{"formula": "F on O's site in amorphous InGaZnO4 (cooled at 3 K/ps)", "case": "mean over sites", "xc": "HSE06 (relaxed in HSE06)", "remark": "a learned potential made the glass; not checked against measurements; some of the neutral vacancies are shallow in r2SCAN, and may ionise in a larger cell", "Fermi level, counted upwards from the conduction band minimum, at which the ion takes two electrons and parts into a neutral O vacancy and a distant ion (charge +1) [eV]": 0.60}
{"formula": "substitutional F on the O site in amorphous In-Ga-O (In:Ga = 1:2)", "case": "at an O site originally bonded to Ga at 1.94 Å, Ga at 1.97 Å, In at 2.19 Å", "xc": "DFT-r2SCAN", "remark": "a learned potential made the glass; not checked against measurements; one site in one model", "Fermi level, counted upwards from the conduction band minimum, at which the ion takes two electrons and parts into a neutral O vacancy and a distant ion (charge +1) [eV]": 1.10}
{"formula": "a-InGaZnO (In:Ga:Zn = 1:3:2) with one O atom replaced by Cl", "case": "at an O site originally bonded to Ga at 1.85 Å, In at 2.09 Å, In at 2.09 Å", "xc": "HISS", "remark": "a learned potential made the glass; not checked against measurements; one site in one model", "Fermi level, counted upwards from the conduction band minimum, at which the ion takes two electrons and parts into a neutral O vacancy and a distant ion (charge +1) [eV]": 0.11}
{"formula": "Cl on O's site in amorphous In-Zn oxide (In:Zn = 2:1)", "case": "at an O site originally bonded to Zn at 1.87 Å, In at 2.04 Å, Zn at 2.05 Å", "xc": "HISS", "remark": "a learned potential made the glass; not checked against measurements; one site in one model; includes a lasting rearrangement of the glass", "Fermi level, counted upwards from the conduction band minimum, at which the ion takes two electrons and parts into a neutral O vacancy and a distant ion (charge +1) [eV]": 0.73}
{"formula": "a-InGaZnO (In:Ga:Zn = 3:2:1) with one O atom replaced by F", "case": "at an O site originally bonded to Ga at 1.86 Å, Ga at 1.95 Å, In at 2.15 Å", "xc": "DD-PBE0", "remark": "a learned potential made the glass; not checked against measurements; one site in one model; a lower form exists; includes a lasting rearrangement of the glass", "Fermi level, counted upwards from the conduction band minimum, at which the ion takes two electrons and parts into a neutral O vacancy and a distant ion (charge +1) [eV]": 0.58}
{"formula": "substitutional Cl on the O site in amorphous In-Zn-O (In:Zn = 1:5)", "case": "at an O site originally bonded to Zn at 2.00 Å, Zn at 2.11 Å, In at 2.15 Å, In at 2.21 Å", "xc": "DFT-HSE06", "remark": "a learned potential made the glass; not checked against measurements; one site in one model; may include the glass's own relaxation", "Fermi level, counted upwards from the conduction band minimum, at which the ion takes two electrons and parts into a neutral O vacancy and a distant ion (charge +1) [eV]": 0.56}
{"formula": "F on O's site in amorphous In-Zn oxide (In:Zn = 1:2)", "case": "at an O site originally bonded to Zn at 1.96 Å, Zn at 2.03 Å, In at 2.06 Å, In at 2.46 Å", "xc": "DD-PBE0", "remark": "a learned potential made the glass; not checked against measurements; one site in one model", "Fermi level, counted upwards from the conduction band minimum, at which the ion takes two electrons and parts into a neutral O vacancy and a distant ion (charge +1) [eV]": 0.38}
{"formula": "F on O's site in amorphous In-Ga-Zn oxide (In:Ga:Zn = 2:1:3)", "case": "at an O site originally bonded to In at 2.10 Å, In at 2.10 Å, Zn at 2.17 Å, In at 2.26 Å", "xc": "HSE06 (relaxed in HSE06)", "remark": "a learned potential made the glass; not checked against measurements; one site in one model", "Fermi level, counted upwards from the conduction band minimum, at which the ion takes two electrons and parts into a neutral O vacancy and a distant ion (charge +1) [eV]": 1.07}
{"formula": "F on O's site in amorphous Ga-Zn oxide (Ga:Zn = 1:2)", "case": "at an O site originally bonded to Ga at 1.87 Å, Zn at 1.99 Å, Zn at 2.20 Å, Zn at 2.21 Å", "xc": "DD-PBE0", "remark": "a learned potential made the glass; not checked against measurements; one site in one model", "Fermi level, counted upwards from the conduction band minimum, at which the ion takes two electrons and parts into a neutral O vacancy and a distant ion (charge +1) [eV]": -0.47}
{"formula": "a-InGaZnO (In:Ga:Zn = 1:1:4) with one O atom replaced by F", "case": "at an O site originally bonded to Ga at 1.84 Å, Zn at 1.99 Å, In at 2.18 Å, Zn at 2.25 Å", "xc": "DFT-r2SCAN", "remark": "a learned potential made the glass; not checked against measurements; one site in one model", "Fermi level, counted upwards from the conduction band minimum, at which the ion takes two electrons and parts into a neutral O vacancy and a distant ion (charge +1) [eV]": 0.68}
{"formula": "F on O's site in amorphous In-Ga-Zn oxide (In:Ga:Zn = 2:1:2)", "case": "at an O site originally bonded to Zn at 2.03 Å, Zn at 2.08 Å, In at 2.11 Å, In at 2.25 Å", "xc": "DD-PBE0", "remark": "a learned potential made the glass; not checked against measurements; one site in one model; includes a lasting rearrangement of the glass", "Fermi level, counted upwards from the conduction band minimum, at which the ion takes two electrons and parts into a neutral O vacancy and a distant ion (charge +1) [eV]": 0.33}
{"formula": "Cl on O's site in amorphous Ga2O3", "case": "at an O site originally bonded to Ga at 1.79 Å, Ga at 1.86 Å, Ga at 1.98 Å", "xc": "DFT-r2SCAN", "remark": "a learned potential made the glass; not checked against measurements; one site in one model", "Fermi level, counted upwards from the conduction band minimum, at which the ion takes two electrons and parts into a neutral O vacancy and a distant ion (charge +1) [eV]": -0.25}
{"formula": "a-InGaZnO (In:Ga:Zn = 2:1:1) with one O atom replaced by Cl", "case": "at an O site originally bonded to Zn at 1.99 Å, Zn at 2.02 Å, In at 2.15 Å, In at 2.17 Å", "xc": "HSE06 (relaxed in HSE06)", "remark": "a learned potential made the glass; not checked against measurements; one site in one model", "Fermi level, counted upwards from the conduction band minimum, at which the ion takes two electrons and parts into a neutral O vacancy and a distant ion (charge +1) [eV]": 0.17}
{"formula": "F on O's site in amorphous Ga-Zn oxide (Ga:Zn = 1:5)", "case": "at an O site originally bonded to Ga at 1.82 Å, Ga at 1.84 Å, Zn at 1.98 Å", "xc": "HISS", "remark": "a learned potential made the glass; not checked against measurements; one site in one model", "Fermi level, counted upwards from the conduction band minimum, at which the ion takes two electrons and parts into a neutral O vacancy and a distant ion (charge +1) [eV]": 0.08}
{"formula": "a-InGaZnO (In:Ga:Zn = 4:1:1) with one O atom replaced by F", "case": "at an O site originally bonded to Ga at 1.82 Å, In at 2.11 Å, In at 2.17 Å", "xc": "DFT-r2SCAN", "remark": "a learned potential made the glass; not checked against measurements; one site in one model", "Fermi level, counted upwards from the conduction band minimum, at which the ion takes two electrons and parts into a neutral O vacancy and a distant ion (charge +1) [eV]": 0.87}
{"formula": "substitutional Cl on the O site in amorphous In-Zn-O (In:Zn = 1:3)", "case": "mean over sites", "xc": "DD-PBE0", "remark": "a learned potential made the glass; not checked against measurements; some of the neutral vacancies are shallow in r2SCAN, and may ionise in a larger cell", "Fermi level, counted upwards from the conduction band minimum, at which the ion takes two electrons and parts into a neutral O vacancy and a distant ion (charge +1) [eV]": 0.50}
{"formula": "substitutional Cl on the O site in amorphous In-Ga-O (In:Ga = 3:1)", "case": "at an O site originally bonded to Ga at 1.81 Å, Ga at 1.99 Å, In at 2.10 Å", "xc": "HISS", "remark": "a learned potential made the glass; not checked against measurements; one site in one model", "Fermi level, counted upwards from the conduction band minimum, at which the ion takes two electrons and parts into a neutral O vacancy and a distant ion (charge +1) [eV]": 0.24}
{"formula": "F on O's site in amorphous In-Ga-Zn oxide (In:Ga:Zn = 4:2:3)", "case": "at an O site originally bonded to Ga at 1.89 Å, Ga at 1.92 Å, In at 2.29 Å, In at 2.30 Å", "xc": "DFT-HSE06", "remark": "a learned potential made the glass; not checked against measurements; one site in one model", "Fermi level, counted upwards from the conduction band minimum, at which the ion takes two electrons and parts into a neutral O vacancy and a distant ion (charge +1) [eV]": 0.93}
{"formula": "Cl on O's site in amorphous In-Ga-Zn oxide (In:Ga:Zn = 1:1:2)", "case": "at an O site originally bonded to Zn at 1.97 Å, Zn at 2.07 Å, In at 2.13 Å, In at 2.29 Å", "xc": "DFT-r2SCAN", "remark": "a learned potential made the glass; not checked against measurements; one site in one model", "Fermi level, counted upwards from the conduction band minimum, at which the ion takes two electrons and parts into a neutral O vacancy and a distant ion (charge +1) [eV]": 0.81}
{"formula": "substitutional Cl on the O site in amorphous In-Ga-O (In:Ga = 1:1)", "case": "at an O site originally bonded to Ga at 1.83 Å, In at 2.11 Å, In at 2.16 Å", "xc": "DFT-HSE06", "remark": "a learned potential made the glass; not checked against measurements; one site in one model", "Fermi level, counted upwards from the conduction band minimum, at which the ion takes two electrons and parts into a neutral O vacancy and a distant ion (charge +1) [eV]": 0.81}
{"formula": "substitutional Cl on the O site in amorphous In-Ga-O (In:Ga = 2:1)", "case": "at an O site originally bonded to Ga at 1.87 Å, Ga at 1.89 Å, In at 2.41 Å, In at 2.47 Å", "xc": "DD-PBE0", "remark": "a learned potential made the glass; not checked against measurements; one site in one model; includes a lasting rearrangement of the glass", "Fermi level, counted upwards from the conduction band minimum, at which the ion takes two electrons and parts into a neutral O vacancy and a distant ion (charge +1) [eV]": 0.49}
{"formula": "a-InGaZnO (In:Ga:Zn = 3:1:1) with one O atom replaced by Cl", "case": "at an O site originally bonded to Ga at 1.87 Å, In at 2.18 Å, In at 2.25 Å, In at 2.30 Å", "xc": "HISS", "remark": "a learned potential made the glass; not checked against measurements; one site in one model", "Fermi level, counted upwards from the conduction band minimum, at which the ion takes two electrons and parts into a neutral O vacancy and a distant ion (charge +1) [eV]": 0.06}
{"formula": "a-InGaZnO (In:Ga:Zn = 1:2:1) with one O atom replaced by Cl", "case": "mean over sites", "xc": "HSE06 (relaxed in HSE06)", "remark": "a learned potential made the glass; not checked against measurements; the sites that gave a value needn't be typical", "Fermi level, counted upwards from the conduction band minimum, at which the ion takes two electrons and parts into a neutral O vacancy and a distant ion (charge +1) [eV]": 0.42}
{"formula": "a-InGaZnO (In:Ga:Zn = 1:4:1) with one O atom replaced by F", "case": "at an O site originally bonded to Ga at 1.81 Å, Ga at 1.87 Å, Zn at 1.94 Å", "xc": "DD-PBE0", "remark": "a learned potential made the glass; not checked against measurements; one site in one model", "Fermi level, counted upwards from the conduction band minimum, at which the ion takes two electrons and parts into a neutral O vacancy and a distant ion (charge +1) [eV]": -0.24}